Formula, System, Functional, Remark, Result
solid Fe(C11H16N)2 (C11H16N has SMILES c1cc[c-](CN2CCCCC2)c1), "molecular crystal, space group P21/c, 2 formula units per primitive cell", r²SCAN+rVV10//rev-vdW-DF2, the same calculation in rev-vdW-DF2 missed its lab check on differences between like compounds, vibrationless sublimation energy Δ_subE at 0 K 155.5 kJ/mol; ΔH_subl at T = 298 K 151.3 kJ/mol
"aqueous conversion of [Au(C2H4NO2)(OH)(H2O)]⁺ (square planar, singlet, ligand bound by 1 amine N and 1 carboxyl O) to [Au(C2H5NO2)(OH)2(H2O)]⁺ (square planar, singlet, ligand bound by 1 amine N, protonated at carboxyl O)", "balanced by liquid water; ligand, in any protonation state: glycinate", ωB97M-V/SMD//B3LYP-D4 with no outer waters, not checked against measurements, standard Gibbs free energy change at 25 °C 26.1 kJ/mol